{"formula": "orthorhombic GeSiO4", "sg": "P21212, no. 18", "case": "neutral vacant germanium site (Va_Ge), supercell of 24 atoms", "xc": "RPBE", "total spin magnetic moment of the cell [μ_B]": 4, "largest local magnetic moment (spin contribution) [μ_B]": 0.537}
{"formula": "trigonal GeIn3SbSe7", "sg": "P3m1, no. 156", "case": "neutral germanium on the indium site (Ge_In) (site 2 of 3), supercell of 36 atoms", "xc": "HSE", "remark": "doubtful", "total spin magnetic moment of the cell [μ_B]": 1}
{"formula": "rhombohedral Ge3Si3N8", "sg": "R3, no. 146", "case": "aluminum substitutional on germanium (Al_Ge), 1/6 substitution", "xc": "PBE+D3", "remark": "doubtful", "total spin magnetic moment of the cell [μ_B]": 0.000, "largest local magnetic moment (spin contribution) [μ_B]": 0.000}
{"formula": "alpha-calcium fluoride", "case": "oxygen substitutional on fluorine (O_F), 1/32 substitution", "xc": "r²SCAN+rVV10", "total spin magnetic moment of the cell [μ_B]": 1, "largest local magnetic moment (spin contribution) [μ_B]": 0.839}